First-principles data

When KCrSnO₄ (Pm, No. 6) is calculated with r2SCAN+U shifted to the HSE06 gap, the direct absorption onset at α = 1 μm⁻¹ is 4.87 eV, the calculated absorption onset energy minus bandgap is 0.64 eV, the direct absorption onset at α = 10 μm⁻¹ is 5.17 eV, the α_dir(589 nm) is 0.00 per μm and the ideal solar cell efficiency η (thickness L = 0.5 μm, direct absorption) is 0.0 %.
We ran DFT-r2SCAN on IrVO5 (C2/c) and found that its single-crystal elastic constant C44 is 37.7 GPa, its single-crystal elastic constant C55 is 114 GPa, its single-crystal elastic constant C66 is 28.0 GPa, its single-crystal elastic constant C15 is 29.1 GPa, its single-crystal elastic constant C25 is 0.3 GPa and its single-crystal elastic constant C35 is -81.2 GPa.
We ran r2SCAN+rVV10 on Cu₃ScTe₄ (P4̄3m, No. 215) and found that its plasma energy ħω_p is 3.59 eV, its Fermi velocity vF (rms) is 3.77 ×10⁵ m/s and its ρ0λ product is 15.6 ×10⁻¹⁶ Ω m².
When L21 Fe₂TaGa is calculated with DFT-r2SCAN, the real part of the dielectric function at 633 nm is 7.1 and the imaginary permittivity ε″ at 633 nm is 18.